DFT results

4-layer WSe$_{2}$ with AbA BaB AcA CaC stacking, sites labeled bottom to top, uppercase for anions and lowercase for cations | rev-vdW-DF2 (remark: not checked against measurements; sensitive to the choice of valence shells) | areal binding energy per interlayer interface 22.87 meV Å⁻²
5-layer stack of BN in Ab Ba Cb Bc Cb stacking, sites labeled bottom to top, uppercase for anions and lowercase for cations | rev-vdW-DF2 (remark: not checked against measurements; this method probably binds layers somewhat too strongly) | areal binding energy per interlayer interface 21.21 meV Å⁻²